Simulation summary

Task: estimate the RPBE result for the body-centred cubic Mo(110) / melt-quenched MoO2 / body-centred cubic Mo(110) structure with a MoO2 thickness near 14 Å (lowest-E of 3 small models, layers in order from the bottom up, parallel close-packed rows) (remark: the same calculation in r2SCAN missed its lab check; a learned potential made the glass).
Answer: rigid work of separation (at the weakest rigid cut) 1.86 J/m², relaxed work of separation (at the weakest rigid cut) 0.60 J/m², rigid work of separation (between the lower Mo and the MoO2) 9.41 J/m² and rigid work of separation (between the MoO2 and the upper Mo) 5.74 J/m²

Q: What does HSE06 ΔSCF give for a Si atom (bonded to 1 H at 1.48 Å and 3 N at 1.65 to 1.78 Å; bonded to the added H; 2.1 Å into the amorphous Si3N4 from the interface at the metal face (0001) of Al0.25Ga0.75N) at interstitial H (charge -1; 0.9 Å into the amorphous Si3N4 from the interface at the metal face (0001) of Al0.25Ga0.75N) in a stack of Si3N4 on polar Al0.25Ga0.75N surfaces (remark: atoms' shifts narrowly missed their lab check; one small model of the interface; a bond of the stack has broken; the frozen core made Si's shifts 12% too large in test molecules)?
A: The core-level Si 2p binding-energy shift (relative to the same atom without the defect) is -0.40 eV.

Q: What does scalar-relativistic MP2 give for an isolated system of one neutral sulfur atom and one neutral osmium atom (lowest state found, referenced to the free atoms) (remark: not checked against measurements)?
A: The interaction energy (0.4 Å apart) is 3312.8 eV, the interaction energy (0.45 Å apart) is 2338.1 eV, the interaction energy (0.5 Å apart) is 1679.9 eV, the interaction energy (0.6 Å apart) is 925.0 eV, the interaction energy (0.7 Å apart) is 545.7 eV and the interaction energy (0.8 Å apart) is 330.9 eV.

Q: What does r2SCAN+rVV10 give for ZrO2 (Pca2₁) (-1% biaxially strained (001) film, homogeneous polarization reversal along the T-phase path) (remark: not checked against measurements)?
A: The switching barrier is 45.2 meV per formula unit and the spontaneous polarization (half the charge switched along c) is 57.2 μC/cm².